formula; space group; theory; result
CaFe2SnO6; R3; r²SCAN+U; "number of 2p electrons per oxygen atom in filled states 5.2; occupied O 2p band centre relative to the VBM -2.44 eV"
cubic F3 N1 Zn3; Pm-3m, No. 221; r2SCAN meta-GGA; "number of 3d electrons per zinc atom in filled states 10; occupied Zn 3d band centre relative to the VBM -5.37 eV; number of 2p electrons per nitrogen atom in filled states 4.9; occupied N 2p band centre relative to the VBM -2.24 eV; number of 2p electrons per fluorine atom in filled states 5.8; occupied F 2p band centre relative to the VBM -5.40 eV"
tetragonal Fe3 Ge4 Ir1 La2; P-4m2, No. 115; r2SCAN meta-GGA; "number of 5d electrons per lanthanum atom in filled states 2.2; occupied La 5d band center relative to the Fermi level -2.71 eV; number of 4f electrons per lanthanum atom in filled states 0.2; occupied La 4f band center relative to the Fermi level -1.94 eV; number of 3d electrons per iron atom in filled states 6.7; occupied Fe 3d band center relative to the Fermi level -2.73 eV"
Na5Eu4Si4O16F; I-4; r2SCAN meta-GGA; "number of 5d electrons per europium atom in filled states 1.2; occupied Eu 5d band centre relative to the VBM -3.06 eV; number of 4f electrons per europium atom in filled states 6.2; occupied Eu 4f band centre relative to the VBM -0.79 eV; number of 3p electrons per silicon atom in filled states 0.9; occupied Si 3p band centre relative to the VBM -3.87 eV"